amorphous In-Ga-Zn oxide (In:Ga:Zn = 2:1:1), O atom (bonded to 1 In and 2 Ga; 3.33 Å from the defect) at an O vacancy (charge +2; the missing O was bonded to 2 In and 1 Zn; nearest metals In at 2.5 Å, In at 2.5 Å, Zn at 2.6 Å, Ga at 2.7 Å and Ga at 3.4 Å) by HSE06 on r2SCAN geometries (remark: such values missed their lab check; a learned potential made the glass) -> C_Q(¹⁷O) 6.07 MHz
a-InGaZnO4 (low density, 5.53 g/cc), O atom (bonded to 2 Ga and 1 Zn; 3.42 Å from the defect) at interstitial H (charge -1; as a hydroxyl; nearest metals Ga at 2.3 Å, Zn at 2.6 Å, In at 2.8 Å, In at 2.8 Å and Zn at 2.9 Å) by HSE06 on r2SCAN geometries (remark: such values missed their lab check; a learned potential made the glass; it may ionize in a larger cell; metals trap two of the electrons, and in HSE06 such forms are almost never as stable as charge +1; includes a lasting rearrangement of the glass; the sign means little, as η is near 1) -> C_Q(¹⁷O) 2.79 MHz
amorphous In-Zn-O with In:Zn = 1:3, O atom (bonded to 4 Zn; 3.85 Å from the defect) at an O vacancy (charge +2; the missing O was bonded to 2 In and 2 Zn; nearest metals In at 2.1 Å, Zn at 2.6 Å, Zn at 2.6 Å, In at 2.7 Å and Zn at 3.2 Å) by LAK on r2SCAN geometries (remark: such values missed their lab check; a learned potential made the glass; includes a lasting rearrangement of the glass) -> C_Q(¹⁷O) 1.69 MHz
amorphous In-Ga-O with In:Ga = 1:1, O atom (bonded to 1 In and 2 Ga; 2.82 Å from the defect) at an O vacancy (charge 0; the missing O was bonded to 3 In and 1 Ga; nearest metals Ga at 1.7 Å, In at 2.0 Å, In at 2.5 Å, In at 2.7 Å and In at 3.2 Å) by LAK on r2SCAN geometries (remark: such values missed their lab check; a learned potential made the glass; it may ionize in a larger cell) -> C_Q(¹⁷O) 3.76 MHz
a-InGaZnO (In:Ga:Zn = 5:1:6), O atom (bonded to 1 In, 1 Ga and 2 Zn; 2.85 Å from the defect) at interstitial H (charge +1; as a hydroxyl; nearest metals Zn at 2.6 Å, Ga at 2.7 Å, Zn at 2.8 Å, Zn at 2.8 Å and In at 2.9 Å) by r²SCAN (remark: such values missed their lab check; a learned potential made the glass) -> C_Q(¹⁷O) 2.21 MHz, asymmetry parameter of the nuclear quadrupole interaction 0.70
a-InGaZnO (In:Ga:Zn = 4:2:3), O atom (bonded to 1 In, 1 Ga and 1 Zn; 3.32 Å from the defect) at an O vacancy (charge 0; the missing O was bonded to 3 In and 1 Zn; nearest metals In at 1.9 Å, In at 2.2 Å, Zn at 2.3 Å, In at 2.3 Å and Zn at 3.2 Å) by HSE06 on r2SCAN geometries (remark: such values missed their lab check; a learned potential made the glass; it may ionize in a larger cell) -> C_Q(¹⁷O) 3.83 MHz
a-InGaZnO (In:Ga:Zn = 3:1:2), O atom (bonded to 3 In; 3.55 Å from the defect) at an O vacancy (charge 0; the missing O was bonded to 2 In and 1 Ga; nearest metals In at 1.7 Å, In at 2.3 Å, Ga at 2.4 Å, Ga at 3.1 Å and Zn at 3.5 Å) by r²SCAN (remark: such values missed their lab check; a learned potential made the glass; it may ionize in a larger cell) -> C_Q(¹⁷O) 5.98 MHz, asymmetry parameter of the nuclear quadrupole interaction 0.56
amorphous Ga2O3, O atom (bonded to 3 Ga; 3.02 Å from the defect) at interstitial H (charge -1; as H on metal; nearest metals Ga at 1.5 Å, Ga at 2.7 Å, Ga at 2.9 Å, Ga at 3.1 Å and Ga at 3.4 Å) by r²SCAN (remark: such values missed their lab check; a learned potential made the glass; usually not the lowest form at this charge) -> C_Q(¹⁷O) 5.11 MHz, asymmetry parameter of the nuclear quadrupole interaction 0.44
amorphous In-Zn-O with In:Zn = 1:1, O atom (bonded to 2 In and 2 Zn; 3.02 Å from the defect) at an O vacancy holding one H (charge -1; as H on metal; the missing O was bonded to 3 In and 1 Zn; nearest metals In at 1.7 Å, In at 2.3 Å, In at 2.5 Å, In at 2.5 Å and Zn at 3.5 Å) by HSE06 on r2SCAN geometries (remark: such values missed their lab check; a learned potential made the glass; it may ionize in a larger cell; metals trap two of the electrons, and in HSE06 such forms are almost never as stable as charge +1) -> C_Q(¹⁷O) 6.77 MHz
amorphous Ga-Zn-O with Ga:Zn = 5:1, O atom (bonded to 3 Ga; 2.89 Å from the defect) at an O vacancy holding two H (charge +2; as one H on metal and a hydroxyl; the missing O was bonded to 3 Ga; nearest metals Ga at 1.8 Å, Ga at 1.9 Å, Ga at 2.2 Å, Ga at 3.4 Å and Ga at 3.7 Å) by r²SCAN (remark: such values missed their lab check; a learned potential made the glass) -> C_Q(¹⁷O) 4.37 MHz, asymmetry parameter of the nuclear quadrupole interaction 0.33
am-In2O3, O atom (neighbours In at 2.15 Å (which has 5 O), In at 2.16 Å (4 O), In at 2.23 Å (5 O), In at 2.30 Å (7 O); 2.69 Å from the defect) at an O vacancy holding two H (charge 0; as two H on metals; the missing O was bonded to 4 In; nearest metals In at 2.1 Å, In at 2.4 Å, In at 2.7 Å, In at 2.8 Å and In at 3.5 Å) by r²SCAN (remark: such values missed their lab check; a learned potential made the glass; includes a lasting rearrangement of the glass) -> C_Q(¹⁷O) -2.67 MHz, asymmetry parameter of the nuclear quadrupole interaction 0.75
a-InGaZnO (In:Ga:Zn = 10:1:1), O atom (bonded to 3 In at 2.10 to 2.15 Å) (the higher in coupling of 2 such), non-defective cell, melt-quench realization 2 by LAK on r2SCAN geometries (remark: such values missed their lab check; a learned potential made the glass) -> C_Q(¹⁷O) 4.51 MHz
amorphous Ga-Zn-O with Ga:Zn = 2:1, O atom (bonded to 3 Ga; 2.64 Å from the defect) at an O vacancy holding one H (charge +1; as H on metal; the missing O was bonded to 3 Ga; nearest metals Ga at 1.8 Å, Ga at 2.0 Å, Ga at 2.3 Å, Ga at 3.3 Å and Zn at 3.4 Å) by r²SCAN (remark: such values missed their lab check; a learned potential made the glass) -> C_Q(¹⁷O) 6.18 MHz, asymmetry parameter of the nuclear quadrupole interaction 0.25
a-InGaZnO (In:Ga:Zn = 3:2:1), O atom (bonded to 4 In; 3.21 Å from the defect) at an O vacancy holding two H (charge 0; as two H on metals; the missing O was bonded to 2 In, 1 Ga and 1 Zn; nearest metals Zn at 1.9 Å, Ga at 2.1 Å, In at 2.5 Å, In at 3.1 Å and In at 3.6 Å) by LAK on r2SCAN geometries (remark: such values missed their lab check; a learned potential made the glass) -> C_Q(¹⁷O) 2.20 MHz
amorphous In-Zn-O with In:Zn = 5:1, O atom (bonded to 3 In and 1 Zn at 1.93 to 2.59 Å), non-defective cell, melt-quench realization 1 by r2SCAN with semicore states (remark: such values missed their lab check; a learned potential made the glass) -> C_Q(¹⁷O) 3.50 MHz
amorphous In-Ga-Zn oxide (In:Ga:Zn = 2:2:1), O atom (bonded to 2 In and 1 Ga; 2.68 Å from the defect) at interstitial H (charge -1; as H on metal; nearest metals Ga at 1.5 Å, Ga at 2.5 Å, In at 2.6 Å, In at 3.0 Å and In at 3.1 Å) by LAK on r2SCAN geometries (remark: such values missed their lab check; a learned potential made the glass; usually not the lowest form at this charge; includes a lasting rearrangement of the glass) -> C_Q(¹⁷O) 4.79 MHz
a-InGaZnO (In:Ga:Zn = 3:1:1), O atom (bonded to 2 In and 2 Ga; 3.99 Å from the defect) at interstitial H (charge -1; as H on metal; nearest metals In at 2.0 Å, In at 2.0 Å, In at 2.8 Å, In at 2.9 Å and In at 3.0 Å) by HSE06 on r2SCAN geometries (remark: such values missed their lab check; a learned potential made the glass; usually not the lowest form at this charge; includes a lasting rearrangement of the glass) -> C_Q(¹⁷O) 2.65 MHz
a-InGaZnO (In:Ga:Zn = 1:1:2), O atom (bonded to 1 In and 2 Ga; to 1 In, 2 Ga and 1 Zn without the defect; 3.00 Å from the defect) at interstitial H (charge +1; as a hydroxyl; nearest metals Zn at 2.3 Å, Zn at 2.6 Å, Zn at 2.6 Å, In at 2.7 Å and In at 2.8 Å) by HSE06 on r2SCAN geometries (remark: such values missed their lab check; a learned potential made the glass) -> C_Q(¹⁷O) 4.04 MHz
amorphous In-Ga-Zn oxide (In:Ga:Zn = 1:1:4), O atom (bonded to 1 In, 1 Ga and 1 Zn; 3.27 Å from the defect) at interstitial H (charge +1; as a hydroxyl; nearest metals Zn at 2.3 Å, Zn at 2.4 Å, Zn at 2.4 Å, In at 2.5 Å and Zn at 2.6 Å) by HSE06 on r2SCAN geometries (remark: such values missed their lab check; a learned potential made the glass; includes a lasting rearrangement of the glass) -> C_Q(¹⁷O) 5.71 MHz
a-InGaZnO (In:Ga:Zn = 1:2:1), O atom (bonded to 1 In, 2 Ga and 1 Zn at 1.85 to 2.19 Å), non-defective cell, melt-quench realization 2 by HSE06 on r2SCAN geometries (remark: such values missed their lab check; a learned potential made the glass; the sign means little, as η is near 1) -> C_Q(¹⁷O) 3.13 MHz
a-InGaZnO (In:Ga:Zn = 1:3:2), O atom (bonded to 1 In and 2 Zn; 2.82 Å from the defect) at interstitial H (charge -1; as a hydroxyl; nearest metals Zn at 2.6 Å, In at 2.6 Å, In at 2.7 Å, Ga at 3.0 Å and Ga at 3.1 Å) by HSE06 on r2SCAN geometries (remark: such values missed their lab check; a learned potential made the glass; metals trap two of the electrons, and in HSE06 such forms are almost never as stable as charge +1) -> C_Q(¹⁷O) 6.08 MHz